Relaxed structures from a DFT study of RuCl4 adsorbed on Al-terminated RuAl(100) precovered with 2.8 CH3CH(CH2)CH3 per nm²

They can include metastable forms and reference structures, such as a clean host or a free molecule. Learned potentials proposed many of the starting structures, and made any amorphous part.

A slab (Al48C12Cl4H27Ru37), relaxed in rev-vdW-DF2 with the first 48 atoms held:
128
Lattice="10.7907 0 0 -4.1503 9.9606 0 0 0 27.5" pbc="T T F"
Al 0 0 6
Al 4.15 0.83 6
Al 8.3 1.66 6
Al 1.66 2.49 6
Al 5.81 3.32 6
Al -0.83 4.15 6
Al 3.32 4.98 6
Al 7.471 5.81 6
Al 0.83 6.64 6
Al 4.98 7.471 6
Al -1.66 8.3 6
Al 2.49 9.131 6
Ru 2.075 0.415 7.496
Ru 6.225 1.245 7.496
Ru -0.415 2.075 7.496
Ru 3.735 2.905 7.496
Ru 7.886 3.735 7.496
Ru 1.245 4.565 7.496
Ru 5.395 5.395 7.496
Ru -1.245 6.225 7.496
Ru 2.905 7.056 7.496
Ru 7.055 7.886 7.496
Ru 0.415 8.716 7.496
Ru 4.565 9.546 7.496
Al 0 0 8.993
Al 4.15 0.83 8.993
Al 8.3 1.66 8.993
Al 1.66 2.49 8.993
Al 5.81 3.32 8.993
Al -0.83 4.15 8.993
Al 3.32 4.98 8.993
Al 7.471 5.81 8.993
Al 0.83 6.64 8.993
Al 4.98 7.471 8.993
Al -1.66 8.3 8.993
Al 2.49 9.131 8.993
Ru 2.075 0.415 10.489
Ru 6.225 1.245 10.489
Ru -0.415 2.075 10.489
Ru 3.735 2.905 10.489
Ru 7.886 3.735 10.489
Ru 1.245 4.565 10.489
Ru 5.395 5.395 10.489
Ru -1.245 6.225 10.489
Ru 2.905 7.056 10.489
Ru 7.055 7.886 10.489
Ru 0.415 8.716 10.489
Ru 4.565 9.546 10.489
Al 4.142 0.802 11.982
Al 8.308 1.646 11.995
Al 1.643 2.474 11.98
Al 5.82 3.338 11.957
Al -0.843 4.154 11.968
Al 3.328 4.998 11.961
Al 7.478 5.813 11.987
Al 0.838 6.652 11.993
Al 4.975 7.479 12.006
Al -1.675 8.313 12
Al 2.497 9.118 11.981
Al -4.14 9.958 12
Ru 3.729 2.888 13.45
Ru 2.083 0.429 13.549
Ru 6.228 1.251 13.472
Ru -0.429 2.074 13.521
Ru 7.881 3.702 13.523
Ru 1.242 4.571 13.467
Ru 5.397 5.423 13.517
Ru -1.219 6.244 13.524
Ru 2.904 7.042 13.546
Ru 0.405 8.698 13.539
Ru 4.578 9.541 13.547
Ru 7.035 7.893 13.559
Al 5.785 3.324 14.762
Al -0.829 4.152 14.768
Al 3.314 4.948 14.77
Al 7.49 5.799 14.8
Al 2.488 9.13 14.771
Al -0.006 0.029 14.911
Al 4.191 0.844 14.912
Al 1.667 2.537 14.902
Al -1.665 8.3 14.909
Al 8.284 1.632 15.078
Al 0.845 6.63 15.089
Al 4.973 7.456 15.104
Ru 2.387 0.903 16.755
H -1.139 3.647 17.022
H 0.59 5.088 17.04
C 0.63 6.191 17.044
Cl 0.118 0.516 17.127
H 6.963 0.985 17.115
C 7.944 1.482 17.061
H 6.794 5.975 17.095
C 5.134 7.404 17.111
Cl -1.582 8.527 17.146
Cl 4.668 1.291 17.173
Cl 2.081 3.208 17.152
H 4.643 4.649 17.173
H 2.029 8.586 17.28
H -0.38 6.498 17.358
H 5.567 8.378 17.378
H 8.63 0.758 17.524
H 7.157 3.441 17.46
H 4.124 7.41 17.548
H 2.622 6.192 17.815
C 5.955 6.299 17.788
C 7.879 2.743 17.933
C 9.214 3.472 18.029
C 5.103 5.07 18.084
C 1.642 6.601 18.12
C 1.783 8.114 18.253
H -1.67 4.455 18.516
H -0.826 2.879 18.574
H 5.671 4.267 18.568
H 0.844 8.574 18.593
H 4.279 5.345 18.761
H 7.257 7.664 18.896
H 2.581 8.396 18.959
C 6.631 6.78 19.077
H 6.378 1.964 19.328
C 7.377 2.423 19.349
H 1.234 4.89 19.423
C 1.296 5.987 19.483
H 7.258 5.992 19.525
H 8.064 1.708 19.831
H 0.319 6.362 19.832
H 5.858 7.057 19.814
H 7.331 3.323 19.983
H 2.048 6.247 20.246

A slab (Al48C12Cl4H27Ru37), relaxed in rev-vdW-DF2 with the first 48 atoms held:
128
Lattice="10.7907 0 0 -4.1503 9.9606 0 0 0 27.5" pbc="T T F"
Al 0 0 6
Al 4.15 0.83 6
Al 8.3 1.66 6
Al 1.66 2.49 6
Al 5.81 3.32 6
Al -0.83 4.15 6
Al 3.32 4.98 6
Al 7.471 5.81 6
Al 0.83 6.64 6
Al 4.98 7.471 6
Al -1.66 8.3 6
Al 2.49 9.131 6
Ru 2.075 0.415 7.496
Ru 6.225 1.245 7.496
Ru -0.415 2.075 7.496
Ru 3.735 2.905 7.496
Ru 7.886 3.735 7.496
Ru 1.245 4.565 7.496
Ru 5.395 5.395 7.496
Ru -1.245 6.225 7.496
Ru 2.905 7.056 7.496
Ru 7.055 7.886 7.496
Ru 0.415 8.716 7.496
Ru 4.565 9.546 7.496
Al 0 0 8.993
Al 4.15 0.83 8.993
Al 8.3 1.66 8.993
Al 1.66 2.49 8.993
Al 5.81 3.32 8.993
Al -0.83 4.15 8.993
Al 3.32 4.98 8.993
Al 7.471 5.81 8.993
Al 0.83 6.64 8.993
Al 4.98 7.471 8.993
Al -1.66 8.3 8.993
Al 2.49 9.131 8.993
Ru 2.075 0.415 10.489
Ru 6.225 1.245 10.489
Ru -0.415 2.075 10.489
Ru 3.735 2.905 10.489
Ru 7.886 3.735 10.489
Ru 1.245 4.565 10.489
Ru 5.395 5.395 10.489
Ru -1.245 6.225 10.489
Ru 2.905 7.056 10.489
Ru 7.055 7.886 10.489
Ru 0.415 8.716 10.489
Ru 4.565 9.546 10.489
Al 4.168 0.799 11.99
Al 8.295 1.658 12.025
Al 1.646 2.469 11.972
Al 5.805 3.318 11.983
Al -0.872 4.135 11.974
Al 3.348 4.961 11.976
Al 7.503 5.812 11.991
Al 0.812 6.652 11.959
Al 4.994 7.491 11.976
Al -1.683 8.315 11.992
Al 2.492 9.177 11.977
Al -4.133 9.951 11.996
Ru 1.232 4.567 13.422
Ru 2.897 7.068 13.43
Ru -0.414 2.072 13.546
Ru 3.729 2.828 13.49
Ru 5.456 5.423 13.486
Ru -1.231 6.229 13.523
Ru 0.419 8.696 13.514
Ru 4.575 9.547 13.549
Ru 2.119 0.463 13.572
Ru 6.202 1.296 13.58
Ru 7.828 3.732 13.556
Ru 7.025 7.837 13.575
Al 3.334 4.97 14.749
Al -0.844 4.15 14.76
Al -1.667 8.306 14.787
Al 2.488 9.143 14.765
Al -4.122 9.953 14.799
Al 1.669 2.573 14.937
Al 0.875 6.604 14.897
Al 4.911 7.428 14.945
Al 5.709 3.384 14.954
Al 8.3 1.667 15.091
Al 7.531 5.806 15.122
Al 4.204 0.754 15.157
C 3.885 0.314 17.114
H -0.081 0.697 17.094
C 8.114 1.727 17.086
Ru 3.129 5.122 17.071
C 7.84 5.703 17.116
Cl 1.124 6.387 17.142
H -0.474 9.182 17.104
Cl 1.779 3.161 17.172
Cl 5.079 3.77 17.172
H 8.399 4.753 17.247
Cl 4.437 7.144 17.183
H -1.376 7.197 17.191
H 7.181 8.375 17.236
H 2.903 0.785 17.297
H 7.302 2.454 17.265
H 7.702 0.753 17.41
H -0.967 2.964 17.6
H 6.877 5.535 17.623
H 2.146 9.053 17.738
C -2.203 6.825 17.844
C 9.286 2.081 18.007
C 10.27 0.924 18.092
H 5.457 1.47 18.065
C -3.113 8.008 18.149
C 4.817 0.611 18.311
H 9.761 0.009 18.436
H -2.554 8.844 18.593
C 1.588 9.396 18.626
H 0.328 1.131 18.76
H 6.88 7.709 18.848
H -0.883 5.48 18.964
H 1.012 8.532 18.992
C -1.559 6.328 19.144
H 3.395 1.885 19.373
C 8.8 2.451 19.415
H 8.086 3.288 19.377
H 2.329 9.665 19.396
C 4.016 0.997 19.56
H -0.985 7.126 19.643
H -2.348 5.992 19.838
H 3.348 0.173 19.865
H 8.287 1.592 19.879
H 9.637 2.743 20.07
H 4.684 1.219 20.408

A slab (Al48C12Cl4H27Ru37), relaxed in rev-vdW-DF2 with the first 48 atoms held:
128
Lattice="10.7907 0 0 -4.1503 9.9606 0 0 0 27.5" pbc="T T F"
Al 0 0 6
Al 4.15 0.83 6
Al 8.3 1.66 6
Al 1.66 2.49 6
Al 5.81 3.32 6
Al -0.83 4.15 6
Al 3.32 4.98 6
Al 7.471 5.81 6
Al 0.83 6.64 6
Al 4.98 7.471 6
Al -1.66 8.3 6
Al 2.49 9.131 6
Ru 2.075 0.415 7.496
Ru 6.225 1.245 7.496
Ru -0.415 2.075 7.496
Ru 3.735 2.905 7.496
Ru 7.886 3.735 7.496
Ru 1.245 4.565 7.496
Ru 5.395 5.395 7.496
Ru -1.245 6.225 7.496
Ru 2.905 7.056 7.496
Ru 7.055 7.886 7.496
Ru 0.415 8.716 7.496
Ru 4.565 9.546 7.496
Al 0 0 8.993
Al 4.15 0.83 8.993
Al 8.3 1.66 8.993
Al 1.66 2.49 8.993
Al 5.81 3.32 8.993
Al -0.83 4.15 8.993
Al 3.32 4.98 8.993
Al 7.471 5.81 8.993
Al 0.83 6.64 8.993
Al 4.98 7.471 8.993
Al -1.66 8.3 8.993
Al 2.49 9.131 8.993
Ru 2.075 0.415 10.489
Ru 6.225 1.245 10.489
Ru -0.415 2.075 10.489
Ru 3.735 2.905 10.489
Ru 7.886 3.735 10.489
Ru 1.245 4.565 10.489
Ru 5.395 5.395 10.489
Ru -1.245 6.225 10.489
Ru 2.905 7.056 10.489
Ru 7.055 7.886 10.489
Ru 0.415 8.716 10.489
Ru 4.565 9.546 10.489
Al 4.137 0.84 11.993
Al 8.285 1.666 11.968
Al 1.659 2.48 11.982
Al 5.808 3.305 11.974
Al -0.819 4.161 11.974
Al 3.318 5.002 11.993
Al 7.463 5.799 11.979
Al 0.822 6.636 11.988
Al 4.976 7.469 11.974
Al -1.63 8.315 11.99
Al 2.499 9.123 11.987
Al -4.143 9.945 11.983
Ru 2.069 0.409 13.529
Ru 6.214 1.205 13.526
Ru -0.416 2.047 13.493
Ru 3.701 2.938 13.524
Ru 7.882 3.761 13.511
Ru 1.286 4.554 13.532
Ru 5.385 5.381 13.502
Ru -1.286 6.238 13.531
Ru 2.894 7.069 13.543
Ru 7.101 7.859 13.493
Ru 0.459 8.747 13.539
Ru 4.557 9.554 13.508
Al 5.006 7.474 14.739
Al 8.294 1.677 14.775
Al 5.802 3.297 14.764
Al -0.811 4.152 14.752
Al 0.807 6.633 14.786
Al 4.134 0.868 14.913
Al 1.627 2.477 14.92
Al -1.612 8.308 14.933
Al 6.634 9.901 14.904
Al 3.33 5.03 15.118
Al 7.432 5.803 15.08
Al 2.53 9.169 15.145
Ru 2.021 0.292 16.725
H -1.62 3.968 16.986
H 1.339 6.585 17.021
Cl 1.012 2.417 17.142
C 3.511 4.763 17.108
C 7.13 5.847 17.072
Cl 6.526 9.322 17.128
Cl 4.158 1.22 17.151
H 3.263 3.693 17.202
H 6.091 6.22 17.184
H 3.2 7.983 17.171
Cl -1.112 8.156 17.201
C 2.708 8.977 17.151
H 4.597 4.798 17.308
H 6.706 3.755 17.461
H 7.756 6.639 17.509
H 8.478 0.408 17.58
H 0.749 5.01 17.646
H 1.699 8.797 17.566
C 7.291 4.585 17.921
C 1.353 5.895 17.892
H 6.483 1.778 18.025
C 8.75 4.149 17.998
C 3.496 9.882 18.125
C 2.787 5.515 18.242
H 3.335 6.451 18.439
H -1.43 4.937 18.466
H 8.89 3.215 18.564
H 0.854 6.443 18.707
C 6.831 1.044 18.763
H 4.732 8.221 18.877
H 5.949 0.646 19.289
C 6.755 4.803 19.342
H 5.716 5.16 19.32
C 4.109 9.044 19.258
H 2.181 3.79 19.433
H 7.448 1.581 19.501
C 2.786 4.703 19.547
H 3.803 4.392 19.825
H 6.792 3.883 19.946
H 7.359 5.572 19.851
H 3.305 8.6 19.869
H 4.737 9.663 19.92
H 2.368 5.288 20.383

A slab (Al48C12Cl4H27Ru37, net moment 0.2 μB), relaxed in rev-vdW-DF2 with the first 48 atoms held:
128
Lattice="10.7907 0 0 -4.1503 9.9606 0 0 0 27.5" pbc="T T F"
Al 0 0 6
Al 4.15 0.83 6
Al 8.3 1.66 6
Al 1.66 2.49 6
Al 5.81 3.32 6
Al -0.83 4.15 6
Al 3.32 4.98 6
Al 7.471 5.81 6
Al 0.83 6.64 6
Al 4.98 7.471 6
Al -1.66 8.3 6
Al 2.49 9.131 6
Ru 2.075 0.415 7.496
Ru 6.225 1.245 7.496
Ru -0.415 2.075 7.496
Ru 3.735 2.905 7.496
Ru 7.886 3.735 7.496
Ru 1.245 4.565 7.496
Ru 5.395 5.395 7.496
Ru -1.245 6.225 7.496
Ru 2.905 7.056 7.496
Ru 7.055 7.886 7.496
Ru 0.415 8.716 7.496
Ru 4.565 9.546 7.496
Al 0 0 8.993
Al 4.15 0.83 8.993
Al 8.3 1.66 8.993
Al 1.66 2.49 8.993
Al 5.81 3.32 8.993
Al -0.83 4.15 8.993
Al 3.32 4.98 8.993
Al 7.471 5.81 8.993
Al 0.83 6.64 8.993
Al 4.98 7.471 8.993
Al -1.66 8.3 8.993
Al 2.49 9.131 8.993
Ru 2.075 0.415 10.489
Ru 6.225 1.245 10.489
Ru -0.415 2.075 10.489
Ru 3.735 2.905 10.489
Ru 7.886 3.735 10.489
Ru 1.245 4.565 10.489
Ru 5.395 5.395 10.489
Ru -1.245 6.225 10.489
Ru 2.905 7.056 10.489
Ru 7.055 7.886 10.489
Ru 0.415 8.716 10.489
Ru 4.565 9.546 10.489
Al 4.168 0.803 11.992
Al 8.29 1.661 12.029
Al 1.644 2.477 11.97
Al 5.814 3.318 11.988
Al -0.874 4.133 11.977
Al 3.35 4.968 11.975
Al 7.507 5.802 11.993
Al 0.814 6.661 11.96
Al 4.996 7.49 11.976
Al -1.678 8.312 11.99
Al 2.489 9.178 11.981
Al -4.142 9.942 11.99
Ru 1.23 4.58 13.423
Ru 2.902 7.072 13.43
Ru 2.098 0.458 13.539
Ru -0.416 2.062 13.535
Ru 3.728 2.849 13.478
Ru 5.465 5.42 13.492
Ru -1.224 6.23 13.517
Ru 0.416 8.707 13.529
Ru 6.201 1.296 13.587
Ru 7.832 3.729 13.588
Ru 7.037 7.82 13.573
Ru 4.569 9.545 13.556
Al -0.837 4.145 14.758
Al 3.335 4.975 14.753
Al -1.665 8.31 14.795
Al 2.481 9.145 14.776
Al -4.124 9.932 14.787
Al 1.665 2.576 14.917
Al 0.884 6.622 14.902
Al 4.922 7.425 14.937
Al 5.708 3.377 14.967
Al 4.132 0.793 15.102
Al 8.289 1.649 15.108
Al 7.559 5.776 15.161
H 1.205 0.315 17.02
H -1.042 8.546 16.974
C 3.988 0.579 17.104
C 8.516 1.818 17.097
Ru 3.135 5.112 17.078
C 7.886 6.204 17.119
H -1.932 6.735 17.087
H 9.39 2.494 17.181
Cl 1.669 3.21 17.153
Cl 5.099 3.743 17.188
Cl 1.22 6.537 17.153
Cl 4.523 7.054 17.168
H 7.135 6.991 17.305
H 5.027 0.438 17.44
H 2.805 9.481 17.38
H 3.675 1.542 17.533
H 7.666 2.401 17.5
H 5.28 9.849 17.515
C -1.032 9.425 17.689
H -0.852 4.509 17.856
C -2.481 9.842 17.927
C 8.748 0.61 18.016
H 7.415 4.3 18.061
C 7.925 5.237 18.327
H -3.098 8.994 18.261
C 3.282 9.859 18.306
H 1.629 0.667 18.696
C -1.431 4.884 18.715
H 6.725 0.6 18.777
H 0.573 8.545 18.895
C -0.464 8.887 19.009
H 3.412 8.992 18.971
H -0.899 5.769 19.096
H -0.457 1.582 19.17
C 9.402 1.024 19.34
H 6.125 6.005 19.305
H -1.066 8.053 19.403
H -1.407 4.106 19.494
C 7.183 5.814 19.538
H -0.475 9.698 19.755
H 8.72 1.677 19.909
H 7.637 6.768 19.858
H 9.633 0.146 19.966
H 7.224 5.119 20.393

A slab (Al48C12Cl4H27Ru37), relaxed in rev-vdW-DF2 with the first 48 atoms held:
128
Lattice="10.7907 0 0 -4.1503 9.9606 0 0 0 27.5" pbc="T T F"
Al 0 0 6
Al 4.15 0.83 6
Al 8.3 1.66 6
Al 1.66 2.49 6
Al 5.81 3.32 6
Al -0.83 4.15 6
Al 3.32 4.98 6
Al 7.471 5.81 6
Al 0.83 6.64 6
Al 4.98 7.471 6
Al -1.66 8.3 6
Al 2.49 9.131 6
Ru 2.075 0.415 7.496
Ru 6.225 1.245 7.496
Ru -0.415 2.075 7.496
Ru 3.735 2.905 7.496
Ru 7.886 3.735 7.496
Ru 1.245 4.565 7.496
Ru 5.395 5.395 7.496
Ru -1.245 6.225 7.496
Ru 2.905 7.056 7.496
Ru 7.055 7.886 7.496
Ru 0.415 8.716 7.496
Ru 4.565 9.546 7.496
Al 0 0 8.993
Al 4.15 0.83 8.993
Al 8.3 1.66 8.993
Al 1.66 2.49 8.993
Al 5.81 3.32 8.993
Al -0.83 4.15 8.993
Al 3.32 4.98 8.993
Al 7.471 5.81 8.993
Al 0.83 6.64 8.993
Al 4.98 7.471 8.993
Al -1.66 8.3 8.993
Al 2.49 9.131 8.993
Ru 2.075 0.415 10.489
Ru 6.225 1.245 10.489
Ru -0.415 2.075 10.489
Ru 3.735 2.905 10.489
Ru 7.886 3.735 10.489
Ru 1.245 4.565 10.489
Ru 5.395 5.395 10.489
Ru -1.245 6.225 10.489
Ru 2.905 7.056 10.489
Ru 7.055 7.886 10.489
Ru 0.415 8.716 10.489
Ru 4.565 9.546 10.489
Al 0.011 0.028 11.988
Al 4.145 0.823 11.996
Al 8.296 1.661 11.979
Al 1.67 2.483 11.997
Al 5.817 3.3 11.991
Al -0.835 4.15 11.987
Al 3.292 4.974 11.978
Al 7.477 5.814 11.959
Al 0.83 6.636 11.979
Al 4.98 7.466 11.954
Al -1.642 8.304 11.995
Al 2.485 9.144 11.997
Ru 2.076 0.407 13.541
Ru -0.4 2.11 13.545
Ru 3.759 2.895 13.524
Ru 7.886 3.74 13.498
Ru 5.387 5.371 13.47
Ru -1.238 6.202 13.523
Ru 2.905 7.08 13.508
Ru 7.069 7.921 13.49
Ru 0.433 8.725 13.541
Ru 4.57 9.54 13.483
Ru 6.21 1.239 13.557
Ru 1.191 4.54 13.551
Al 7.456 5.828 14.734
Al 5.004 7.454 14.74
Al 8.298 1.66 14.763
Al 3.302 4.983 14.774
Al 0.832 6.642 14.79
Al 10.774 0.024 14.924
Al 4.148 0.815 14.944
Al 1.689 2.487 14.92
Al -1.651 8.279 14.927
Al 5.806 3.35 15.045
Al 2.515 9.125 15.088
Al -0.906 4.111 15.172
Ru 2.011 0.343 16.763
C 5.906 3.639 17.025
H 6.27 6.401 16.997
H 0.998 7.134 17.044
H 4.042 9.4 17.047
Cl 1.96 2.724 17.143
H 4.176 4.991 17.102
C 2.973 9.127 17.053
Cl 10.484 0.045 17.195
Cl 4.298 0.582 17.204
H 6.967 3.864 17.199
C -1.078 4.406 17.183
Cl -1.914 7.958 17.18
H -1.996 5.017 17.313
H -0.262 5.139 17.348
H 6.63 0.021 17.546
H 5.736 2.658 17.494
H 3.48 7.091 17.512
H 8.221 2.036 17.602
C 5.069 4.711 17.734
C 5.9 5.975 17.95
C 1.435 7.328 18.05
C 2.846 7.888 17.951
H -0.168 2.701 18.133
C -0.997 3.384 18.342
C 8.564 2.502 18.543
H 6.795 5.736 18.549
H 5.353 6.774 18.468
H 0.743 8.034 18.532
H 1.41 6.376 18.602
H 7.716 3.062 18.962
H 3.949 3.291 18.962
C 4.513 4.226 19.078
H 8.799 1.679 19.237
H 4.396 8.582 19.337
C 3.366 8.194 19.363
H 3.85 4.977 19.538
H 0.305 4.609 19.604
C -0.667 4.096 19.661
H 5.344 4.035 19.776
H 2.734 8.968 19.83
H -1.433 4.855 19.9
H 3.347 7.305 20.014
H -0.624 3.384 20.501

A slab (Al48C12H27Ru36), relaxed in rev-vdW-DF2 with the first 48 atoms held:
123
Lattice="10.7907 0 0 -4.1503 9.9606 0 0 0 27.5" pbc="T T F"
Al 0 0 6
Al 4.15 0.83 6
Al 8.3 1.66 6
Al 1.66 2.49 6
Al 5.81 3.32 6
Al -0.83 4.15 6
Al 3.32 4.98 6
Al 7.471 5.81 6
Al 0.83 6.64 6
Al 4.98 7.471 6
Al -1.66 8.3 6
Al 2.49 9.131 6
Ru 2.075 0.415 7.496
Ru 6.225 1.245 7.496
Ru -0.415 2.075 7.496
Ru 3.735 2.905 7.496
Ru 7.886 3.735 7.496
Ru 1.245 4.565 7.496
Ru 5.395 5.395 7.496
Ru -1.245 6.225 7.496
Ru 2.905 7.056 7.496
Ru 7.055 7.886 7.496
Ru 0.415 8.716 7.496
Ru 4.565 9.546 7.496
Al 0 0 8.993
Al 4.15 0.83 8.993
Al 8.3 1.66 8.993
Al 1.66 2.49 8.993
Al 5.81 3.32 8.993
Al -0.83 4.15 8.993
Al 3.32 4.98 8.993
Al 7.471 5.81 8.993
Al 0.83 6.64 8.993
Al 4.98 7.471 8.993
Al -1.66 8.3 8.993
Al 2.49 9.131 8.993
Ru 2.075 0.415 10.489
Ru 6.225 1.245 10.489
Ru -0.415 2.075 10.489
Ru 3.735 2.905 10.489
Ru 7.886 3.735 10.489
Ru 1.245 4.565 10.489
Ru 5.395 5.395 10.489
Ru -1.245 6.225 10.489
Ru 2.905 7.056 10.489
Ru 7.055 7.886 10.489
Ru 0.415 8.716 10.489
Ru 4.565 9.546 10.489
Al 4.173 0.835 11.997
Al 8.281 1.668 12.001
Al 1.653 2.493 11.967
Al 5.816 3.313 11.986
Al -0.835 4.15 11.976
Al 3.328 4.974 11.974
Al 7.474 5.792 11.992
Al 0.821 6.647 11.974
Al 4.973 7.48 11.97
Al -1.656 8.297 11.969
Al 2.491 9.139 11.98
Al -4.146 9.956 11.969
Ru 2.105 0.419 13.505
Ru -0.443 2.065 13.513
Ru 3.734 2.879 13.525
Ru 1.249 4.576 13.522
Ru 5.414 5.406 13.52
Ru -1.27 6.22 13.527
Ru 2.898 7.048 13.524
Ru 7.059 7.856 13.503
Ru 0.41 8.74 13.525
Ru 4.564 9.581 13.53
Ru 6.233 1.246 13.576
Ru 7.887 3.729 13.553
Al 1.636 2.481 14.757
Al 5.808 3.324 14.794
Al -0.83 4.148 14.795
Al 3.348 4.959 14.786
Al 0.797 6.663 14.787
Al 4.982 7.498 14.769
Al -1.667 8.305 14.789
Al 2.49 9.13 14.795
Al -4.117 9.939 14.754
Al 4.156 0.823 15.094
Al 8.326 1.678 15.11
Al 7.474 5.799 15.061
H -2.153 7.823 16.811
H 0.432 1.635 17.046
C 3.769 0.826 17.084
C 8.457 1.706 17.134
C 7.411 6.027 17.077
H 3.018 1.634 17.21
H -1.218 3.578 17.223
H 2.134 9.585 17.241
H 6.342 6.158 17.328
H -0.939 9.855 17.318
H 8.632 0.674 17.496
H 7.438 1.96 17.477
H 7.712 5.075 17.545
C -2.559 7.181 17.661
C 9.447 2.645 17.839
H -0.701 6.043 17.795
H 5.466 1.902 17.867
H 6.54 8.533 17.913
C 0.041 2.02 18.004
C 4.858 1.016 18.146
C 1.637 9.766 18.214
H 0.774 2.739 18.405
C -1.323 6.706 18.421
C 7.392 8.147 18.497
H 1.07 8.855 18.466
H -0.009 1.164 18.697
H -0.702 7.553 18.751
H -2.805 9.007 18.846
H 2.436 9.897 18.96
H 7.957 3.591 19.139
C 8.932 3.086 19.216
H -1.625 6.136 19.313
H 6.983 7.625 19.378
C 4.262 1.293 19.533
H 3.622 2.188 19.514
H -1.154 3.767 19.72
H 3.638 0.443 19.858
H 8.799 2.198 19.856
H 5.046 1.447 20.292
